According to r2SCAN ΔSCF on r2SCAN+rVV10 geometries, a surface Al atom (bonded to 3 N; 2.1 Å below the adsorbate-free surface's top heavy atom) beside intact adsorbed pyridine on AlN(0001) with 3/4 ML of F (1 ML = one per top-layer Al atom) (θ = 1.00 nm⁻²) (remark: its lab check passed, but had no case like this; the slab has an unscreened polarization field; the slab's own field lowers the top's lines by roughly 0.55 eV against the substrate's; a bond of the surface opens) has an Al 2p3/2 BE shift from the substrate signal of 0.52 eV and an Al 2p3/2 initial-state shift vs. the substrate line of 0.41 eV. According to HSE06 ΔSCF on r2SCAN+rVV10 geometries, an Al atom (bonded to O and 2 C, and to Ge of the surface) of intact adsorbed AlMe2(OiPr) on pristine p(2×2)-reconstructed Ge(100) with buckled dimers (θ = 0.78 nm⁻²) (remark: not checked against measurements) has an EB(Al 2p3/2) − EB(Al 2p3/2 of gaseous AlMe2(OiPr), site bonded to O and 2 C) of -1.93 eV.